Simulation summary

[r2SCAN] a-GaZnO (Ga:Zn = 2:1), Ga atom (bonded to 5 O; to 4 O without the defect; 2.41 Å from the defect) at interstitial H (charge -1; as a hydroxyl; nearest metals Ga at 2.4 Å, Zn at 2.5 Å, Zn at 3.1 Å, Ga at 3.1 Å and Zn at 3.2 Å) (remark: such values missed their lab check; a learned potential made the glass; it may ionize in a larger cell; metals trap two of the electrons): quadrupole coupling C_Q of ⁷¹Ga = 14.3 MHz, field-gradient asymmetry η = 0.69
[HSE06] β-Ga2O3 in C2/m, Ca on Ga's site next to Ge on Ga's site, in its lowest form at each charge (remark: not checked against measurements): relaxation volume (charge +1, Fermi level at the valence band top) = 12.3 Å³, relaxation volume (charge +1, Fermi level at the conduction band bottom) = 19.7 Å³
[RPBE//rev-vdW-DF2] reaction Ni(dmap)2* → Ni(CH3N(CH3)CH2C(CH3)O)(dmap)* + H* on Al/Ni-terminated NiAl(110) precovered with 4.9 C2H5 per nm², 1.64 nm² cell, dmap: 1-dimethylamino-2-propoxide (remark: the barrier may be too high, as the path starts above the reactants' lowest state; the reactant is unbound in this method, so this means little): activation barrier from the adsorbed reactant = 2.43 eV
[B2GP-PLYP-D3(BJ)//ωB97X-D3(BJ)] the gas-phase dissociative ionization e⁻ + Cr(CO)5(CNMe) → Cr(CO)5 + CNMe⁺ + 2 e⁻, CNMe: methyl isocyanide (remark: this method's mean absolute error is over its lab check's limit): thermochemical threshold energy at 0 K = 13.55 eV
[optB88-vdW//rev-vdW-DF2] cyclo[CCH2CH2CHCHCH2CH2CH] adsorbed on Rh(100) (remark: the same calculation in rev-vdW-DF2 missed its lab check): formation energy (against CH4(g) and H2(g)) = 6.09 eV
[r2SCAN] P substituting for Sc at the coincidence interface of Al3Sc(111) with N-terminated wurtzite AlN(000-1), substituting for Sc 2.2 Å from the interface plane, one solute atom per 1.16 nm², matched at 4:13 surface cells, rotated by 13.9°, AlN strained by 3.2% and 3.2% (remark: not checked against measurements; an idealized interface, with no sites tried inside the AlN; the solute relaxes over 1 Å off that site): segregation energy from a substitutional site in bulk Al3Sc (negative if bound) = -1.17 eV
[r²SCAN ΔSCF] ordered Hf0.5Zr0.5O2 in Pc, no. 7, La_Hf-Al_Hf complex, polar orthorhombic phase, Hf and Zr in alternate (001) planes, charge -2, atom: Al with 5 O at 1.83 to 2.15 Å, part of the defect (remark: such values missed their lab check, which had only other elements): core-level Al 2p binding-energy shift (relative to Al on Hf's site at charge -1) = -0.23 eV, initial-state part of the Al 2p shift (relative to Al on Hf's site at charge -1) = -0.25 eV, final-state (screening) part of the Al 2p shift (relative to Al on Hf's site at charge -1) = 0.02 eV
[HSE06 on r²SCAN+rVV10 geometries] antipolar o-ZrO2 (Pbca) with 3.12% of cation sites occupied by Mg and 6.25% by Nb, stress-free, Zr29Nb2MgO64 SQS supercell, one configuration (remark: not checked against measurements): energy relative to the polar Pca21 phase = -5.8 meV per formula unit
[a mean-field microkinetic model on optB88-vdW//rev-vdW-DF2 (worse than guessing on published processes)] thermal ALD of cobalt films on Co(0001) from CoH(PF3)4, with CH3OH as the second reactant, doses: 10 Pa for 2 s then 100 Pa for 10 s, with 5 s purges (remark: this model missed its lab check; saturation is unsure, as dense layers rebuild the surface; unlimited, CVD-like growth from an endless supply of gas, with solid C favoured): net Co growth per cycle (200 °C) = 50 atoms/nm²
[r2SCAN] zinc-blende AsGa in F-43m, no. 216, v_As-Si_Ga complex, lowest-energy configuration for each charge state: lowest principal value of the elastic dipole (positive if it expands the crystal) (charge 0) = -17.2 eV, middle principal value of the elastic dipole (positive if it expands the crystal) (charge 0) = -6.5 eV, highest principal value of the elastic dipole (positive if it expands the crystal) (charge 0) = 0.8 eV
[r2SCAN] TiTaN2 in I41/amd, interstitial O, under 1 bar each of H2O and H2, if no compound forms (remark: not checked against measurements; the real crystal is probably full of vacancies, unlike this ideal one): log10 of the solubility in O atoms per host atom (100 °C) = -43.8, log10 of the solubility in O atoms per host atom (400 °C) = -25.4, log10 of the solubility in O atoms per host atom (800 °C) = -16.7
[r²SCAN ΔSCF on r²SCAN+rVV10 geometries] bare Mo(110), surface Mo atom (bonded to 10 Mo, and to N and C of the adsorbate; 0.1 Å above the adsorbate-free surface's top heavy atom) beside reacted SiH2(NEt2)2 (split into C8H21N2Si (on Mo) and H (on Mo)), coverage 0.65 per nm² (remark: its lab check passed, but had no case like this; other products may be lower): core-level Mo 3d5/2 binding energy (from the Fermi level, calibrated to one measured line) = 227.91 eV, core-level Mo 3d5/2 binding-energy shift (relative to the substrate's own line) = 0.01 eV, initial-state part of the Mo 3d5/2 shift (relative to the substrate's own line) = 0.16 eV, final-state (screening) part of the Mo 3d5/2 shift (relative to the substrate's own line) = -0.15 eV
[ωB97M-V//ωB97X-D3(BJ)] gas-phase dissociative ionization e⁻ + MgCpCl → MgCp + Cl⁺ + 2 e⁻ (remark: not checked against measurements): thermochemical threshold energy at 0 K = 17.97 eV
[LAK on r²SCAN geometries] amorphous In-Ga-Zn oxide (In:Ga:Zn = 1:2:1), O atom (bonded to 1 In, 1 Ga and 2 Zn; 3.42 Å from the defect) at an O vacancy with one H 3.9 Å away (charge -1; as H on metal; the missing O was bonded to 1 In, 2 Ga and 1 Zn; the metals nearest to the vacant site are Ga at 1.8 Å, In at 2.0 Å, In at 2.2 Å, Zn at 2.5 Å and In at 3.2 Å) (remark: such values missed their lab check; a learned potential made the glass; the structure isn't a minimum in HSE06; metals trap two of the electrons, and in HSE06 such forms are almost never as stable as charge +1): quadrupole coupling C_Q of ¹⁷O = 1.28 MHz
[r²SCAN+rVV10] clean Ge(100)-p(2×2) with buckled dimers, gain peak (mostly the rock of CH3 bonded to N; the higher in wavenumber of 2 such) in the infrared difference spectrum (after less before, reacting groups only, field normal to the surface, 20 cm-1 line width) of the step Hf(NMe2)4 → Hf(NMe2)3* + NMe2*, 1.3 nm² surface cell (remark: not checked against measurements; the product may have lower forms): infrared intensity gained (per cell, as that of one line of the same height) = 14 km/mol
[r²SCAN on r²SCAN+rVV10 geometries] 2H-MoTe2 (space group P63/mmc) with Ge replacing 2.08% of the Te atoms (5.4×10²⁰ cm⁻³), periodically doped bulk layered solid, neutral dopants, cell held at the pristine r2SCAN+rVV10 size and shape, no spin-orbit interaction (remark: not checked against measurements): shift on doping of the lowest level into which the conduction band edge splits = -0.015 eV, spectral weight of the lowest level into which the conduction band edge splits = 76 %, shift on doping of the second-lowest level into which the conduction band edge splits = 0.052 eV, spectral weight of the second-lowest level into which the conduction band edge splits = 13 %